Calculated properties

tetragonal Hf4MoGe3 (I4/mcm) by r2SCAN meta-GGA → CIE L* 73, CIELAB a* 2, CIE b* 3, CIELAB chroma 3
tetragonal Li4EuN2 (I41/amd) by r2SCAN meta-GGA → CIE L* 50, CIELAB a* 5, CIE b* -7, CIELAB chroma 9
orthorhombic Ba2Pd2Ge (Fdd2) by r2SCAN meta-GGA → CIE L* 75, CIELAB a* 5, CIE b* 8, CIELAB chroma 9
tetragonal Sc2TaRh5B2 (P4/mbm) by r2SCAN meta-GGA → CIE L* 74, CIELAB a* 0.00, CIE b* -1, CIELAB chroma 1
orthorhombic CaAuSi (Imm2) by r2SCAN meta-GGA → CIE L* 73, CIELAB a* -4, CIE b* 2, CIELAB chroma 5
orthorhombic Sc2TiPt2In3 (Amm2) by r2SCAN meta-GGA → CIE L* 81, CIELAB a* 1, CIE b* 4, CIELAB chroma 4
tetragonal SrMnNiP2 (I-4m2) by r2SCAN meta-GGA → CIE L* 69, CIELAB a* -3, CIE b* 5, CIELAB chroma 6
hexagonal Ti4CuAlN2 (P-6m2) by r2SCAN meta-GGA → CIE L* 75, CIELAB a* -3, CIE b* -2, CIELAB chroma 4
Ca2Pd3As3 (Immm) by r2SCAN meta-GGA → CIE L* 71, CIELAB a* 3, CIE b* 2, CIELAB chroma 3
hexagonal La2RhGe3 (P6/mmm) by r2SCAN meta-GGA → CIE L* 76, CIELAB a* -2, CIE b* 7, CIELAB chroma 8
hexagonal Zr5Ge3P (P63/mcm) by r2SCAN meta-GGA → CIE L* 77, CIELAB a* -1, CIE b* 5, CIELAB chroma 6
tetragonal Sc5Ni4Ag (P4/mmm) by r2SCAN meta-GGA → CIE L* 65, CIELAB a* 6, CIE b* -1, CIELAB chroma 6
orthorhombic V12MoSi3 (Pmmm) by r2SCAN meta-GGA → CIE L* 82, CIELAB a* 1, CIE b* 1, CIELAB chroma 2
Zr4NbNi4P4 (I4/m) by r2SCAN meta-GGA → CIE L* 73, CIELAB a* 3, CIE b* 2, CIELAB chroma 3
tetragonal CaHfRh2 (P4/mmm) by r2SCAN meta-GGA → CIE L* 74, CIELAB a* -1, CIE b* 14, CIELAB chroma 14
orthorhombic Y2Zn2Si3 (Cmcm) by r2SCAN meta-GGA → CIE L* 79, CIELAB a* 2, CIE b* 2, CIELAB chroma 3